Computed values

Zn-Pt-In compound ZnPt2In3 (R3m) by GGA-PBE -> volumetric mass density 10.28 g/cm³, mean nearest-neighbor separation 2.716 Å, unit cell dimension a 4.508 Å, length of lattice vector c 22.04 Å, ⟨d⟩ from the Zn site to its 4 NNs 2.746 Å
Ga4AlN2Sb3 (R3m) by GGA-PBEsol -> volumetric mass density 5.467 g/cm³, mean nearest-neighbor separation 2.246 Å, unit cell dimension a 3.840 Å, length of lattice vector c 49.89 Å, ⟨d⟩ from the N site to its 4 NNs 2.173 Å